Simulation summary

When Na2CoCrO4 in C2/c, #15 is calculated with PBE+U, the formation enthalpy is -1.91 eV atom⁻¹.

When TiGeO4 in Pnc2, #30 is calculated with DFT (PBE) (remark: doubtful), the hole eff. mass (directional harmonic avg.) is 1.936 mₑ.